Calculated properties

Task: estimate the r2SCAN+rVV10 result for the reaction Si-O + NH3 → Si-NH2 + H-O of one molecule with one Si-O bond in methyl-terminated OSG (SiCOH) with Me/Si = 1.0 (Si₂₂C₂₂O₃₃H₆₆ cell) (pre-reaction complex at one representative 1.63 Å Si–O bond, attacked Si coordinated by 3 O and 1 C, leaving O by 2 Si, Si–O–Si angle 133°) (remark: the glass is a bond-switching model).
Answer: distance from the attacked Si to the leaving O 1.63 Å, distance from the attacked Si to the molecule's N 5.01 Å, distance from the molecule's N to the transferred H 1.02 Å and distance from the leaving O to the transferred H 6.19 Å

Q: What does HSE06 on r2SCAN geometries give for an O atom (bonded to 1 In, 1 Ga and 2 Zn; 2.63 Å from the defect) at an O vacancy holding one H (charge +1; as H on metal; the missing O was bonded to 1 Ga and 3 Zn; nearest metals Ga at 1.7 Å, Zn at 2.1 Å, Zn at 2.4 Å, Zn at 2.8 Å and Zn at 3.3 Å) in amorphous InGaZnO_x (In/Ga/Zn molar ratio 1/3/6) (remark: such values missed their lab check; a learned potential made the glass)?
A: The quadrupole coupling C_Q of ¹⁷O is -2.83 MHz.

Task: estimate the r2SCAN result for the (109) symmetric tilt boundary with tilt axis [010] in C11b WSi₂ (remark: not checked against measurements).
Answer: grain boundary energy 2.083 J/m² and excess volume per area 0.26 Å

Task: estimate the PBEsol on HSE06 geometries result for a Mg-for-Al substitution (Mg_Al) in wurtzite aluminum nitride (P6₃mc, no. 186) (charge 0, spin 1/2, about C3v symmetry, nucleus: Al with 4 N at 1.89 to 1.90 Å, 2.87 Å from the atom with the most spin) (remark: rough, as it's sensitive to the k-mesh; the isotropic part lacks core polarization).
Answer: isotropic ²⁷Al hyperfine coupling a 3.39 MHz and axial ²⁷Al hyperfine coupling b (A∥ = a + 2b) 0.34 MHz

Q: What does a collision-limit estimate on ωB97M-V//PBE0-D3(BJ) give for the gas-phase reaction GaCl3(NH3) → GaCl3 + NH3 (remark: not checked against measurements)?
A: The log10 of an upper bound on the high-pressure rate constant in s⁻¹ (200 °C) is 3.2, the log10 of an upper bound on the high-pressure rate constant in s⁻¹ (300 °C) is 5.6 and the log10 of an upper bound on the high-pressure rate constant in s⁻¹ (400 °C) is 7.3.

Q: What does DD-PBE0 give for N_O in amorphous In-Ga-Zn-O (In:Ga:Zn = 5:1:3) (original O-site coordination: Ga, Zn and In at 1.79, 1.88 and 2.10 Å, respectively) (remark: a learned potential made the glass; not checked against measurements, and a related check on crystals missed; one site in one model)?
A: The transition level below conduction band (+1/-1) is 0.25 eV and the transition level above valence band (+1/-1) is 2.54 eV.

Task: estimate the ωB97M-V/SMD//B3LYP-D4 result for the aqueous oxidation of the Si-H bond of Si(OSiH3)3-H (a cluster model of silicon's native oxide) by HO2⁻ (stepwise oxidative pathway, 1 M etchant, 3 added explicit waters) (remark: this method missed its lab check; the change with temperature is unreliable; probably too high, as this functional overestimates saddles with a long O-O bond).
Answer: Gibbs energy barrier at 80 °C (largest rise from the reactants or any minimum reached first) 76.2 kJ/mol and log10 of the Eyring rate per bond in s⁻¹ (80 °C, 1 mol/L of etchant) 1.6

Task: estimate the HISS result for La on Hf's site in monoclinic HfO2 (P21/c) (net spin 1 μB at charge 0 and 0 μB at charge -1) (remark: such barriers missed their lab check, and real ones can be far lower).
Answer: classical capture barrier from the configuration-coordinate curves (electron capture at charge 0) 1.51 eV

Q: What does r2SCAN give for a Zn atom (bonded to 3 O; to 4 O without the defect; 2.60 Å from the defect) at an O vacancy (charge 0; the missing O was bonded to 1 In, 1 Ga and 1 Zn; nearest metals In at 1.4 Å, Ga at 1.4 Å, Zn at 2.6 Å, Zn at 3.4 Å and Zn at 3.5 Å) in underdense amorphous InGaZnO₄ of density 5.24 g/cm³ (remark: such values missed their lab check; a learned potential made the glass)?
A: The quadrupole coupling C_Q of ⁶⁷Zn is 54.5 MHz and the field-gradient asymmetry η is 0.13.

Q: What does PBEsol on rescaled r2SCAN geometries give for an isolated [111] wire in vacuum, 0.77 nm in diameter, of silver (Fm-3m, no. 225) (19 atoms/cell) (remark: not checked against measurements)?
A: The excess energy over the bulk crystal (0 K) is 0.691 eV/atom and the excess energy per nominal surface area (0 K) is 1.26 J/m².

Q: What does rev-vdW-DF2//r2SCAN+rVV10 give for the reaction Hf* + 4 F* + 2 C2H6(g) → Hf vacancy + HfF2(C2H5)2(g) + 2 HF(g) at a top Hf atom (originally bonded to 6 F) on (100) facet of HfF₄ (surface area of 1.52 nm² per cell) (remark: r2SCAN+rVV10 missed its lab check on which materials etch)?
A: The overall reaction energy per atom removed is 7.41 eV.

Q: What does ωB97M-V/SMD//B3LYP-D4 with no outer waters give for the aqueous conversion of [Hf(C2H5O7P2)(OH)(H2O)3] (pentagonal bipyramidal, singlet, ligand bound by 3 phosphoryl O, protonated at alcohol O and phosphoryl O) to [Hf(C2H5O7P2)(OH)(H2O)4] (dodecahedral, singlet, ligand bound by 3 phosphoryl O, protonated at alcohol O and phosphoryl O) (balanced by liquid water; ligand, in any protonation state: 1-hydroxyethane-1,1-diphosphonate) (remark: not checked against measurements)?
A: The standard Gibbs energy change at 25 °C is 5.3 kJ/mol.

Task: estimate the r2SCAN ΔSCF on r2SCAN+rVV10 geometries result for a C atom (bonded to 2 C and O) of intact adsorbed hexafluoroacetylacetone (enol) on OH-terminated m-ZrO₂(-111) (4.5 bridging OH nm⁻²) (surface coverage 0.75 nm⁻²) (remark: its lab check passed, but had no case like this; at best metastable, as a reacted form is lower; a bond of the surface opens).
Answer: core-level C 1s binding energy (from the vacuum level of the adsorbate-free surface, calibrated to one measured line) 291.94 eV

Q: What does harmonic transition-state theory on RPBE//rev-vdW-DF2 give for the reaction Rh(cod)(Cp)* → Rh(cyclo[CH2CH2CHCHCH2CHCHCH])(Cp)* + H* on Rh(211) (cod: 1,5-cyclooctadiene) (remark: the reactant is unbound in this method, so this means little)?
A: The log10 of the forward rate constant in s⁻¹ (200 °C) is 8.6, the log10 of the forward rate constant in s⁻¹ (300 °C) is 9.4 and the log10 of the forward rate constant in s⁻¹ (400 °C) is 9.9.

Q: What does LAK on r2SCAN geometries give for a Zn atom (bonded to 6 O at 1.95 to 2.44 Å) in amorphous In-Ga-Zn oxide (In:Ga:Zn = 2:1:1) (defect-free, quenched sample 2) (remark: such values missed their lab check; a learned potential made the glass)?
A: The quadrupole coupling C_Q of ⁶⁷Zn is -27.8 MHz.

Task: estimate the r2SCAN result for an isolated [110] wire in vacuum, 0.98 nm in diameter, of titanium nitride (Fm-3m, no. 225) (24 atoms per unit cell, composition Ti₁₂N₁₂) (remark: not checked against measurements; magnetic here, unlike the bulk, perhaps spuriously).
Answer: excess energy over the bulk crystal (0 K) 0.680 eV/atom and excess energy per nominal surface area (0 K) 2.83 J/m²